La4TiSn8 [No. 25] by r2SCAN => occupation n_5d per La atom 2.2, centroid of the occupied La 5d PDOS (EF = 0) -1.98 eV, occupation n_4f per La atom 0.1, centroid of the occupied La 4f PDOS (EF = 0) -1.26 eV, occupation n_3d per Ti atom 2.9, centroid of the occupied Ti 3d PDOS (EF = 0) -1.44 eV
Sr2RhAu3Ge4 [No. 115] by r2SCAN => occupation n_4d per Rh atom 8.5, centroid of the occupied Rh 4d PDOS (EF = 0) -2.34 eV, occupation n_5d per Au atom 9.6, centroid of the occupied Au 5d PDOS (EF = 0) -5.38 eV, occupation n_4s per Ge atom 1.6, centroid of the occupied Ge 4s PDOS (EF = 0) -8.71 eV
YCrS3 [Pnma] by r2SCAN => occupation n_4d per Y atom 1.8, occupation n_3d per Cr atom 4.7, occupied Cr 3d band center relative to the valence band maximum -2.27 eV, occupation n_3p per S atom 4.7, occupied S 3p band center relative to the valence band maximum -2.64 eV
CaIrAl6 [No. 123] by r2SCAN => occupation n_5d per Ir atom 8.3, centroid of the occupied Ir 5d PDOS (EF = 0) -3.20 eV, occupation n_3p per Al atom 2.3, centroid of the occupied Al 3p PDOS (EF = 0) -3.21 eV
Ag2Pd3O8 [C2/m] by r2SCAN => occupation n_4d per Ag atom 9.5, centroid of the occupied Ag 4d PDOS (EF = 0) -2.68 eV, occupation n_4d per Pd atom 7.9, centroid of the occupied Pd 4d PDOS (EF = 0) -4.13 eV, occupation n_2p per O atom 4.8, centroid of the occupied O 2p PDOS (EF = 0) -3.68 eV
LaPdAu [No. 189] by r2SCAN => occupation n_5d per Au atom 9.6, centroid of the occupied Au 5d PDOS (EF = 0) -4.67 eV
Ti3Mn2In [No. 123] by r2SCAN => occupation n_5p per In atom 2.6, centroid of the occupied In 5p PDOS (EF = 0) -3.20 eV
NiPu2O8 [C2/m] by r2SCAN+U => occupation n_3d per Ni atom 8.1, occupied Ni 3d band center relative to the valence band maximum -2.73 eV, occupation n_6d per Pu atom 1.5, occupied Pu 6d band center relative to the valence band maximum -3.58 eV, occupation n_5f per Pu atom 4.8, occupied Pu 5f band center relative to the valence band maximum -1.75 eV
NiRuGe4 [No. 140] by r2SCAN => occupation n_4p per Ge atom 2.6, centroid of the occupied Ge 4p PDOS (EF = 0) -4.20 eV
Au4InSb2 [No. 2] by r2SCAN => occupation n_5d per Au atom 9.7, centroid of the occupied Au 5d PDOS (EF = 0) -4.73 eV, occupation n_5s per In atom 1.4, centroid of the occupied In 5s PDOS (EF = 0) -5.48 eV, occupation n_5p per In atom 2.0, centroid of the occupied In 5p PDOS (EF = 0) -3.75 eV
Rb2SmHoSe4 [P2/m] by r2SCAN+rVV10 => occupation n_4p per Rb atom 6.0, occupied Rb 4p band center relative to the valence band maximum -10.48 eV, occupation n_5d per Sm atom 1.8, occupation n_5d per Ho atom 1.8, occupation n_4p per Se atom 4.9, occupied Se 4p band center relative to the valence band maximum -1.50 eV
AgGa5Sn [No. 123] by r2SCAN => occupation n_5s per Sn atom 1.4, centroid of the occupied Sn 5s PDOS (EF = 0) -6.64 eV, occupation n_5p per Sn atom 2.3, centroid of the occupied Sn 5p PDOS (EF = 0) -3.45 eV
LaIrBN [No. 129] by r2SCAN => occupation n_2p per B atom 2.1, centroid of the occupied B 2p PDOS (EF = 0) -4.84 eV, occupation n_2p per N atom 4.0, centroid of the occupied N 2p PDOS (EF = 0) -3.61 eV
Y2Pt3 [No. 12] by r2SCAN => occupation n_4d per Y atom 2.0, centroid of the occupied Y 4d PDOS (EF = 0) -2.96 eV, occupation n_5d per Pt atom 9.0, centroid of the occupied Pt 5d PDOS (EF = 0) -3.33 eV
Sc2ZrInN [P4/mmm] by r2SCAN => occupation n_3d per Sc atom 1.8, centroid of the occupied Sc 3d PDOS (EF = 0) -2.33 eV, occupation n_4d per Zr atom 2.9, centroid of the occupied Zr 4d PDOS (EF = 0) -2.41 eV, occupation n_5s per In atom 1.2, centroid of the occupied In 5s PDOS (EF = 0) -6.56 eV
RuOsTe4 [P2/m] by r2SCAN => occupation n_4d per Ru atom 7.5, occupied Ru 4d band center relative to the valence band maximum -2.26 eV, occupation n_5d per Os atom 7.3, occupied Os 5d band center relative to the valence band maximum -2.40 eV, occupation n_5s per Te atom 1.8, occupied Te 5s band center relative to the valence band maximum -12.08 eV
Cs2AcNp3O12 [C2/m] by r2SCAN+U => occupation n_5p per Cs atom 5.9, occupied Cs 5p band center relative to the valence band maximum -6.38 eV, occupation n_6d per Ac atom 0.9, occupied Ac 6d band center relative to the valence band maximum -2.79 eV, occupation n_5f per Ac atom 0.4, occupied Ac 5f band center relative to the valence band maximum -2.03 eV
CsPmSnS3 [No. 11] by r2SCAN+rVV10 => occupation n_5p per Cs atom 6.0, occupied Cs 5p band center relative to the valence band maximum -8.69 eV, occupation n_5d per Pm atom 1.8, occupation n_5s per Sn atom 1.6, occupied Sn 5s band center relative to the valence band maximum -6.05 eV, occupation n_5p per Sn atom 2.0
BaCu2Si [No. 59] by r2SCAN => occupation n_5p per Ba atom 6.0, centroid of the occupied Ba 5p PDOS (EF = 0) -14.15 eV, occupation n_3d per Cu atom 9.8, centroid of the occupied Cu 3d PDOS (EF = 0) -3.49 eV, occupation n_3p per Si atom 3.9, centroid of the occupied Si 3p PDOS (EF = 0) -2.93 eV
MgNi3(P2O7)2 [No. 14] by r2SCAN+U => occupation n_3d per Ni atom 8.2, occupied Ni 3d band center relative to the valence band maximum -2.34 eV, occupation n_3p per P atom 1.1, occupied P 3p band center relative to the valence band maximum -5.66 eV, occupation n_2p per O atom 5.1, occupied O 2p band center relative to the valence band maximum -3.28 eV
LiIn2CrCl6 [No. 225] by r2SCAN+U => occupation n_5s per In atom 2.0, occupied In 5s band center relative to the valence band maximum -1.62 eV, occupation n_5p per In atom 0.7, occupation n_3d per Cr atom 4.4, occupied Cr 3d band center relative to the valence band maximum -2.89 eV, occupation n_3p per Cl atom 5.5
Cs4Re6(CN)4S9 [P-1] by r2SCAN+rVV10 => occupation n_5p per Cs atom 6.0, occupied Cs 5p band center relative to the valence band maximum -8.27 eV, occupation n_5d per Re atom 5.5, occupied Re 5d band center relative to the valence band maximum -3.65 eV, occupation n_2p per C atom 2.6, occupied C 2p band center relative to the valence band maximum -4.75 eV
La4Al2O9 [P21/c] by r2SCAN => occupation n_5d per La atom 1.1, occupied La 5d band center relative to the valence band maximum -1.73 eV, occupation n_4f per La atom 0.2, occupied La 4f band center relative to the valence band maximum -0.77 eV, occupation n_3p per Al atom 0.7, occupied Al 3p band center relative to the valence band maximum -2.44 eV
Fe2NiCuN [No. 123] by r2SCAN => occupation n_3d per Fe atom 6.6, centroid of the occupied Fe 3d PDOS (EF = 0) -3.17 eV, occupation n_3d per Ni atom 8.8, centroid of the occupied Ni 3d PDOS (EF = 0) -2.17 eV, occupation n_3d per Cu atom 9.8, centroid of the occupied Cu 3d PDOS (EF = 0) -2.95 eV
Ba4PdP [C2/m] by r2SCAN+rVV10 => occupation n_5p per Ba atom 6.0, centroid of the occupied Ba 5p PDOS (EF = 0) -14.34 eV, occupation n_4d per Pd atom 9.7, centroid of the occupied Pd 4d PDOS (EF = 0) -3.04 eV, occupation n_3p per P atom 5.0, centroid of the occupied P 3p PDOS (EF = 0) -2.03 eV
SrRh2InSi [No. 129] by r2SCAN => occupation n_4d per Rh atom 8.6, centroid of the occupied Rh 4d PDOS (EF = 0) -2.67 eV, occupation n_5s per In atom 1.2, centroid of the occupied In 5s PDOS (EF = 0) -6.04 eV, occupation n_5p per In atom 2.1, centroid of the occupied In 5p PDOS (EF = 0) -3.26 eV
BaIrIn3 [No. 107] by r2SCAN => occupation n_5p per Ba atom 5.9, centroid of the occupied Ba 5p PDOS (EF = 0) -13.56 eV, occupation n_5d per Ir atom 8.3, centroid of the occupied Ir 5d PDOS (EF = 0) -1.96 eV, occupation n_5s per In atom 1.3, centroid of the occupied In 5s PDOS (EF = 0) -5.38 eV
YCu6Al6 [No. 71] by r2SCAN => occupation n_4d per Y atom 2.6, centroid of the occupied Y 4d PDOS (EF = 0) -2.49 eV, occupation n_3d per Cu atom 9.7, centroid of the occupied Cu 3d PDOS (EF = 0) -3.73 eV, occupation n_3p per Al atom 2.4, centroid of the occupied Al 3p PDOS (EF = 0) -3.82 eV
C11H14BrNO3S [No. 2] by r2SCAN+rVV10 => occupation n_2p per N atom 4.1, occupied N 2p band center relative to the valence band maximum -5.45 eV, occupation n_3p per S atom 1.6, occupied S 3p band center relative to the valence band maximum -7.34 eV, occupation n_4p per Br atom 5.0, occupied Br 4p band center relative to the valence band maximum -1.88 eV
Ti2NbBi [P4/mmm] by r2SCAN => occupation n_3d per Ti atom 2.9, centroid of the occupied Ti 3d PDOS (EF = 0) -1.41 eV, occupation n_4d per Nb atom 4.5, centroid of the occupied Nb 4d PDOS (EF = 0) -1.54 eV, occupation n_6s per Bi atom 1.6, centroid of the occupied Bi 6s PDOS (EF = 0) -11.95 eV
HfAgSi [No. 187] by r2SCAN => occupation n_5d per Hf atom 3.3, centroid of the occupied Hf 5d PDOS (EF = 0) -2.80 eV, occupation n_4d per Ag atom 9.6, centroid of the occupied Ag 4d PDOS (EF = 0) -6.39 eV, occupation n_3p per Si atom 3.1, centroid of the occupied Si 3p PDOS (EF = 0) -4.04 eV
PtSnSi [No. 166] by r2SCAN => occupation n_5d per Pt atom 8.9, centroid of the occupied Pt 5d PDOS (EF = 0) -4.65 eV, occupation n_5s per Sn atom 1.6, centroid of the occupied Sn 5s PDOS (EF = 0) -6.86 eV, occupation n_5p per Sn atom 2.5, centroid of the occupied Sn 5p PDOS (EF = 0) -3.05 eV